Within PBEsol, the neutral Ca vacancy in BiCa2Na3O6 [Fddd] (24-atom cell, from the pure elements) is found to have a formation energy of 9.37 eV.
Within PET-MAD-S 1.6 (machine-learned potential), the neutral Ti vacancy (site 2 of 2) in VTi2HfSi8 [P1] (36-atom cell, from the pure elements) is found to have a formation energy of 2.90 eV.
The neutral O interstitial in InSc2YN4 [Cmmm] (32-atom cell, from the pure elements) was studied in HSE06 (remark: doubtful: it includes the strain energy of another functional's geometry), where its formation energy equals 0.10 eV.
The neutral F interstitial in ZnCdO2 [Cmmm] (32-atom cell, from the pure elements) was studied in LDA (remark: doubtful: it includes the strain energy of another functional's geometry), where its formation energy equals -1.59 eV.
A neutral Ta antisite on the W site in WV3Ta2 [R-3m] (24-atom cell, from the pure elements) was studied in r²SCAN, where its formation energy equals 0.70 eV.
Within HSE06, a neutral Tl antisite on the Te site in Tl5Te2Br [I4/mcm] (32-atom cell, from the pure elements) (remark: doubtful: it includes the strain energy of another functional's geometry) is found to have a formation energy of 2.59 eV.
Within HSE06, a neutral Cu vacancy (9-fold site) in Au2Cu2Sn [I4mm] (25-atom cell, from the pure elements) (remark: doubtful: it includes the strain energy of another functional's geometry) is found to have a formation energy of 0.05 eV.
The neutral Ni vacancy (next to 2 Co, 4 Ni and 6 Pt) in Ni3Pt4Co [C2/m] (24-atom cell, from the pure elements) was studied in HSE06 (remark: doubtful: it includes the strain energy of another functional's geometry), where its formation energy equals 1.77 eV.
A neutral Al vacancy (site 1 of 3) in Ga4Al3N5P2 [Cm] (28-atom cell, from the pure elements) was studied in PBEsol, where its formation energy equals 3.23 eV.
A neutral Y antisite on the Zn site in Zn2IrY8 [P-1] (33-atom cell, from the pure elements) was studied in PET-OMat-S (machine-learned potential), where its formation energy equals 1.56 eV.
A neutral B vacancy in Al3B2As5 [I-4m2] (50-atom cell, from the pure elements) was studied in PET-OMat-S+D3(BJ) (machine-learned potential), where its formation energy equals 1.19 eV.
Within r²SCAN+D3(BJ)-ATM+SOC, the neutral C interstitial in Sn2Pd6P [P31m] (27-atom cell, from the pure elements) (remark: doubtful: it includes the strain energy of another functional's geometry) is found to have a formation energy of 3.67 eV.
A neutral In-on-Pt antisite (site 2 of 4) in Ti2Pt9In [P4/mmm] (24-atom cell, from the pure elements) was studied in PET-MAD-S 1.6 (machine-learned potential), where its formation energy equals 0.93 eV.
The neutral In vacancy (4-fold site) in hexagonal zinc thioindate [P6_3mc] (42-atom cell, from the pure elements) was studied in rev-vdW-DF2, where its formation energy equals 3.81 eV.
Within r²SCAN, a neutral V-on-Rh antisite in Hf2V3Rh [R-3m] (24-atom cell, from the pure elements) is found to have a formation energy of 2.01 eV.
The neutral Se vacancy (site 2 of 10) in MoNb2Ta2Se10 [R3m] (45-atom cell, from the pure elements) was studied in PET-OMat-S (machine-learned potential) (remark: doubtful: it includes the strain energy of another functional's geometry), where its formation energy equals 2.66 eV.
Within r²SCAN+rVV10, a neutral Ge antisite on the Co site (6-fold site) in Co7Zr4Ge6 [Im-3m] (34-atom cell, from the pure elements) is found to have a formation energy of 3.35 eV.
A neutral Ru vacancy (14-fold site) in Ru3IrCu2Al6 [P4/mmm] (48-atom cell, from the pure elements) was studied in PBEsol, where its formation energy equals 1.48 eV.
Within HSE06, a neutral Zr vacancy (next to 3 C and 3 N) in Hf3Zr2C2N3 [Cm] (30-atom cell, from the pure elements) (remark: doubtful: it includes the strain energy of another functional's geometry) is found to have a formation energy of 5.35 eV.
Within r²SCAN, the neutral Ag vacancy in Ag2Y3Si4 [C2/m] (27-atom cell, from the pure elements) is found to have a formation energy of 0.79 eV.
The neutral H interstitial in Mo6KS8 [R-3] (30-atom cell, from the pure elements) was studied in r²SCAN+D3(BJ), where its formation energy equals -0.08 eV.
The neutral Mg vacancy in Ga3RuMg2 [R-3m] (24-atom cell, from the pure elements) was studied in r²SCAN, where its formation energy equals 1.30 eV.
Within PBEsol, the neutral Ca vacancy (6-fold site) in Ca2RhGeSn [C2/m] (30-atom cell, from the pure elements) is found to have a formation energy of 2.53 eV.
The neutral O interstitial in Ti2SbS [R3m] (52-atom cell, from the pure elements) was studied in PBEsol, where its formation energy equals -1.70 eV.
A neutral native In interstitial in InIr4Se8 [I-4m2] (26-atom cell, from the pure elements) was studied in SevenNet-l3i5 (machine-learned potential), where its formation energy equals -0.40 eV.
The neutral Sb vacancy in Ir2La5Sb [Fmmm] (32-atom cell, from the pure elements) was studied in HSE06 (remark: doubtful: it includes the strain energy of another functional's geometry), where its formation energy equals 3.51 eV.
Within vdW-DF-cx, the neutral Pd vacancy (8-fold site) in Al4Pd3Y2Mg [P-4m2] (40-atom cell, from the pure elements) (remark: doubtful: it includes the strain energy of another functional's geometry) is found to have a formation energy of 2.62 eV.
Within PET-OMAD-S (machine-learned potential), a neutral Ta vacancy in Hf3TaRu4 [P4/mmm] (32-atom cell, from the pure elements) is found to have a formation energy of 2.02 eV.
The neutral Sc vacancy in Ga8RhSc2 [P4/mmm] (33-atom cell, from the pure elements) was studied in MS-B86bl (remark: doubtful: it includes the strain energy of another functional's geometry), where its formation energy equals 2.48 eV.
Within LDA, a neutral native In interstitial in Al2Ga3InP6 [C2] (36-atom cell, from the pure elements) (remark: doubtful: it includes the strain energy of another functional's geometry) is found to have a formation energy of 3.34 eV.
A neutral Hf antisite on the Zr site (site 3 of 3) in NbZr3HfN5 [I4mm] (50-atom cell, from the pure elements) was studied in HSE06 (remark: doubtful: it includes the strain energy of another functional's geometry), where its formation energy equals -0.45 eV.
The neutral P vacancy (site 4 of 5) in Al2Ga5P5As2 [Cm] (28-atom cell, from the pure elements) was studied in PBEsol, where its formation energy equals 3.56 eV.